Simulation summary

1. isolated HfO₂(101) slab of 8 cation layers cleaved from the bulk polar orthorhombic Pmn21 phase, bare slab, face polarity assigned from the unrelaxed cut, indices in the 3.4 × 5.1 × 3.8 Å basis: r²SCAN on r²SCAN+rVV10 geometries (remark: not checked against measurements; the film left that phase as it relaxed, and what it became depends on the search) excess energy per surface area (mean of both faces, relative to the crystal) 1.692 J/m², energy relative to the bulk monoclinic (P21/c) phase 470.0 meV per cation, vacuum level at the polarization's positive face minus that at its negative face 0.09 eV
2. m-ZrO₂ (111) slab in vacuum (P21/c, 2 cation layers), uncapped, lattice free to relax in plane, pre-relaxation areas: one-shot HSE06 on r²SCAN+rVV10 orbitals and geometries (remark: not checked against measurements; the film left that phase as it relaxed, and what it became depends on the search) excess energy per surface area (mean of both faces, relative to the crystal) 0.811 J/m², energy relative to the bulk monoclinic (P21/c) phase 625.3 meV per cation
3. m-Hf₀.₅Zr₀.₅O₂ (1̄01) slab in vacuum (P21/c, 3 cation layers), Hf and Zr ordered on alternating planes, unpassivated: LDA on r²SCAN+rVV10 geometries (remark: not checked against measurements; the film left that phase as it relaxed, and what it became depends on the search) excess energy per surface area (mean of both faces, relative to the crystal) 1.447 J/m², energy relative to the bulk monoclinic (P21/c) phase 1055.0 meV per cation, magnitude of the difference between its faces' vacuum levels 0.00 eV